Calculated properties

Pt_Si in silicon carbodiimide nitride (Si₂CN₄) [#41] was studied in r2SCAN (remark: the spin is unsure), where its unpaired electrons (charge +2) equals 0.0, its unpaired electrons (charge +1) equals 1, its unpaired electrons (charge 0) equals 0.0, its unpaired electrons (charge -1) equals 1, its unpaired electrons (charge -2) equals 2 and its unpaired electrons (charge -3) equals 1.
gaseous Si2H5(NiPr2) (name: (diisopropylamino)disilane) was studied in G0W0@ωB97X-D3(BJ)//ωB97X-D3(BJ), where its binding energy of occupied level 13 (counted from the highest, with levels of like energy grouped) equals 14.8 eV, its binding energy of occupied level 14 (counted from the highest, with levels of like energy grouped) equals 15.0 eV, its binding energy of occupied level 15 (counted from the highest, with levels of like energy grouped) equals 15.6 eV, its binding energy of occupied level 16 (counted from the highest, with levels of like energy grouped) equals 16.2 eV, its binding energy of occupied level 17 (counted from the highest, with levels of like energy grouped) equals 16.9 eV and its binding energy of occupied level 18 (counted from the highest, with levels of like energy grouped) equals 17.9 eV.